{"compound": "Hg2CdO2(SO4)", "space_group": "P-1", "method": "G₀W₀@r²SCAN (with r²SCAN's spin-orbit coupling added)", "calculated minimum direct band gap (G0W0+SOC) [eV]": 3.80, "calculated Eg,dir − Eg (G0W0+SOC) [eV]": 0.25}
{"compound": "Bi₂Ti₃As₂O₁₂", "space_group": "R3, No. 146", "method": "G₀W₀@r²SCAN (with r²SCAN's spin-orbit coupling added)", "calculated minimum direct band gap (G0W0+SOC) [eV]": 3.93, "calculated Eg,dir − Eg (G0W0+SOC) [eV]": 0.14}
{"compound": "beta-CsSiH₃", "method": "G₀W₀@r²SCAN (with r²SCAN's spin-orbit coupling added)", "calculated minimum direct band gap (G0W0+SOC) [eV]": 4.06, "calculated Eg,dir − Eg (G0W0+SOC) [eV]": 0.26}
{"compound": "PbF₂", "space_group": "P-62m, No. 189", "method": "G₀W₀@r²SCAN (with r²SCAN's spin-orbit coupling added)", "calculated minimum direct band gap (G0W0+SOC) [eV]": 5.14, "calculated Eg,dir − Eg (G0W0+SOC) [eV]": 0.06}
{"compound": "RaHgO₂", "space_group": "R-3m, No. 166", "method": "G₀W₀@r²SCAN (with r²SCAN's spin-orbit coupling added)", "calculated minimum direct band gap (G0W0+SOC) [eV]": 4.41, "calculated Eg,dir − Eg (G0W0+SOC) [eV]": 0.26}
{"compound": "brannerite CdV₂O₆", "method": "G₀W₀@r²SCAN (with r²SCAN's spin-orbit coupling added)", "calculated minimum direct band gap (G0W0+SOC) [eV]": 3.80, "calculated Eg,dir − Eg (G0W0+SOC) [eV]": 0.06}
{"compound": "LiSr2ReN4", "space_group": "P21/m", "method": "G₀W₀@r²SCAN (with r²SCAN's spin-orbit coupling added)", "calculated minimum direct band gap (G0W0+SOC) [eV]": 3.36, "calculated Eg,dir − Eg (G0W0+SOC) [eV]": 0.03}
{"compound": "La₂O₂Te", "space_group": "I4/mmm, No. 139", "method": "G₀W₀@r²SCAN (with r²SCAN's spin-orbit coupling added)", "calculated minimum direct band gap (G0W0+SOC) [eV]": 3.66, "calculated Eg,dir − Eg (G0W0+SOC) [eV]": 0.50}